Simulation summary

Formula & System & Method & Remark & Result \\
\hline
GaSb (F-43m) with Te on 6.25% of the Sb sites (1.1×10²¹ cm⁻³) & periodic array of neutral dopants, at the undoped r2SCAN+rVV10 lattice, no spin-orbit coupling & r²SCAN & not checked against measurements; the sampled k-points may miss some valleys & Fermi level above the conduction band edge 0.684 eV \\
InGaZnO$_{4}$:V (R3m, 11.1% substitution on the Zn site, [V] = 1.4×10²¹ cm⁻³) & ordered uncharged dopants in a crystal with separate gallium and zinc layers, r2SCAN-optimized lattice of the undoped material, spin-orbit effects ignored & HSE06 on r²SCAN geometries & not checked against measurements & Fermi level above the conduction band edge (undoped host with as many electrons in rigid bands) 1.329 eV; density of states at the Fermi level (undoped host with as many electrons in rigid bands) 2e+21 per eV per cm³ \\
BP (F-43m) with a substitutional silicon concentration of 1.3×10²¹ cm⁻³ (3.12% of the boron sublattice) & periodically doped with neutral impurities, r2SCAN cell parameters from before doping, excluding SOC & TASK on r²SCAN geometries & not checked against measurements & Fermi level above the conduction band edge (undoped host with as many electrons in rigid bands) 0.318 eV; density of states at the Fermi level (undoped host with as many electrons in rigid bands) 6.4e+21 per eV per cm³ \\
BAs (F-43m) with a substitutional germanium concentration of 2.3×10²¹ cm⁻³ (6.25% of the boron sublattice) & periodically doped with neutral impurities, r2SCAN cell parameters from before doping, excluding SOC & r²SCAN & not checked against measurements & Fermi level above the conduction band edge (undoped host with as many electrons in jellium) 0.442 eV \\